DFT (PBE) predicts that the ZrNb2 (010) surface [#69] (4.9 Å thick film) (remark: doubtful) has a N(E_F) of 1.795 states/eV per atom.
DFT (PBEsol) gives the molybdenum mononitride (10-10) surface [#194] (12.3 Å thick film) a workfunction of 4.87 eV. As measured, MoN (phase not stated) has a work function of 5.33 eV (capacitor top electrode material).